Simulation summary

clean Ru(0001), reaction [C4H7O2]* + HfCl4 → Cl* + [C4H7O2]HfCl3* at a full inhibitor layer of butanoic acid (bound by nPrCOOH → C4H7O2* + ½ H2; 6.3 per nm²), less one molecule per cell,, 1.57 nm² cell, gas at 10 Pa; transition-state theory on r2SCAN+rVV10 (remark: not checked against measurements; from a constrained structure, not a true saddle; the product can fall back, so it assumes a further step that takes 1 s; the top may be a constrained point on the way into the layer; with estimated vibrations); log10(r_net / s⁻¹) per site at 150 °C, competing reactions neglected -14.9; log10(r_net / s⁻¹) per site at 250 °C, competing reactions neglected -14.1; log10(r_net / s⁻¹) per site at 350 °C, competing reactions neglected -13.9
gas-phase dissociation GeMe(CF3) → Ge(CF3) + CH3; r2SCAN-D4//ωB97X-D3(BJ) (remark: not checked against measurements); BDE at 0 K 2.65 eV